DFT results

Q: What does r2SCAN with HSE06 band edges give for a Sb dopant on a Sn site in TiSn₇O₁₆ (Immm, #71) (Wyckoff 4j, x = 0.5, y = 0, z = 0.38) (remark: further charges may be stable)?
A: The transition level below conduction band (+1/0) is 0.43 eV.

Q: What does r2SCAN with HSE06 band edges give for a S dopant on a N site in alpha-Ge₃N₄ (6c lattice site at (0.0, 0.68, 0.04) in reduced coordinates)?
A: The transition level below conduction band (+1/-1) is 0.56 eV.

Q: What does DD-RSH-CAM give for a Nb dopant on a Ti site in orthorhombic La₂TiO₅?
A: The transition level below conduction band (0/-1) is 1.36 eV.

Task: estimate the r2SCAN+rVV10 with HSE06 band edges result for a Se self-interstitial in ordered Mg₀.₅Zn₀.₅Se (Pna2₁, #33) (remark: further charges may be stable).
Answer: transition level below conduction band (0/-2) 0.60 eV

Task: estimate the DD-RSH-CAM result for a Nb dopant on a Ti site in hexagonal BaTiO₃ (P6₃/mmc, #194) (site at 0 0 0, multiplicity 2, Wyckoff letter a) (remark: further charges may be stable; The perfect crystal gains by a distortion that a defect or a carrier set off in another calculation, so it is probably unstable at 0 K, and these numbers are for the undistorted form).
Answer: transition level below conduction band (+1/0) 0.17 eV

Task: estimate the r2SCAN with HSE06 band edges result for Tb on Ba's site in Ba3MgNb2O9 (P-3m1) (site 1a at 0 0 0) (remark: further charges may be stable; 4f levels left out).
Answer: transition level below conduction band (+1/0) 0.33 eV

Task: estimate the r2SCAN with HSE06 band edges result for V on Sb's site in AgGeSbO5 (C2/c).
Answer: transition level below conduction band (0/-1) 0.30 eV

Q: What does r2SCAN with HSE06 band edges give for La on Ba's site in Ba2BiSbO6 (R-3)?
A: The transition level below conduction band (+1/-1) is 0.31 eV.

Q: What does r2SCAN+rVV10 with HSE06 band edges give for a F dopant on an O site in C₉H₇NO₄Zn (C2/c, #15) (Wyckoff position 8f (0.06, 0.1, 0.57))?
A: The transition level below conduction band (0/-1) is 0.25 eV.

Task: estimate the r2SCAN with HSE06 band edges result for a S antisite on the Cd site in Cd₃O₂S (Cc, #9) (site at 0 0.08 0, multiplicity 4, Wyckoff letter a) (remark: further charges may be stable).
Answer: transition level below conduction band (+4/+2) 0.27 eV

Q: What does r2SCAN with HSE06 band edges give for a La dopant on a Ba site in Ba₆SnNb₄O₁₈ (R3̄m, #166) (6c lattice site at (0, 0, 0.09) in reduced coordinates) (remark: further charges may be stable)?
A: The transition level below conduction band (+1/0) is 0.67 eV.

Task: estimate the r2SCAN with HSE06 band edges result for a W dopant on a vanadium site in BaV₈O₂₁ (P1̄, #2) (Wyckoff 2i, at 0.46 0.18 0.08 in direct coordinates) (remark: further charges may be stable).
Answer: transition level below conduction band (+1/0) 0.11 eV

Task: estimate the DD-RSH-CAM result for interstitial H in Ba2TiS4 (Pnma).
Answer: transition level below conduction band (0/-1) 1.13 eV

Q: What does r2SCAN with HSE06 band edges give for a F dopant on an O site in MgNb₂O₆ (Pbcn, #60) (on the 8d position, fractional coordinates 0.08, 0.12, 0.59)?
A: The transition level below conduction band (+1/0) is 1.08 eV and the transition level below conduction band (0/-1) is 0.91 eV.

Q: What does r2SCAN with HSE06 band edges give for a Co dopant on an Y site in YVO₄ (Cmcm, #63)?
A: The transition level below conduction band (-1/-2) is 0.22 eV.

Task: estimate the DD-RSH-CAM result for an O vacancy defect in Mg₄Sb₂O₉ (P3̄c1, #165) (6f site at (0.29, 0, 0.25)).
Answer: transition level below conduction band (-1/-2) 0.17 eV

Task: estimate the r2SCAN with HSE06 band edges result for a B self-interstitial in gamma-BiB₃O₆ (remark: further charges may be stable).
Answer: transition level below conduction band (+3/+1) 1.65 eV

Task: estimate the r2SCAN with HSE06 band edges result for a vanadium self-interstitial in epsilon-Ag₂V₄O₁₁ (remark: further charges may be stable).
Answer: transition level below conduction band (+5/+4) 0.58 eV and transition level below conduction band (+4/+3) 0.35 eV

Task: estimate the DD-RSH-CAM result for a Ti dopant on an Al site in BeAl₂SiN₄ (I4̄2m, #121) (remark: further charges may be stable).
Answer: transition level below conduction band (+1/0) 1.58 eV

Task: estimate the r2SCAN with HSE06 band edges result for a Eu dopant on a Ba site in Ba₄B₂ON₄ (Cmce, #64) (Wyckoff position 8f (0, 0.19, 0.31)) (remark: further charges may be stable).
Answer: transition level below conduction band (0/-1) 0.17 eV

Q: What does r2SCAN with HSE06 band edges give for Zr on Y's site in YSi3N5 (P212121)?
A: The transition level below conduction band (-2/-3) is 0.51 eV.

Q: What does r2SCAN with HSE06 band edges give for a C dopant on an O site in MgSeO₄ (Cmcm, #63) (8g site at (0.25, 0.47, 0.25))?
A: The transition level below conduction band (+1/0) is 0.27 eV.

Task: estimate the r2SCAN with HSE06 band edges result for a Cl dopant on an O site in ScNbO₄ (Pnc2, #30) (4c lattice site at (0.19, 0.21, 0.29) in reduced coordinates) (remark: further charges may be stable).
Answer: transition level below conduction band (+1/0) 0.74 eV

Q: What does DD-RSH-CAM give for a H interstitial in monoclinic Bi₄Ti₃O₁₂?
A: The transition level below conduction band (+1/0) is 1.19 eV, the transition level above valence band (0/-1) is 4.35 eV and the transition level below conduction band (0/-1) is 0.04 eV.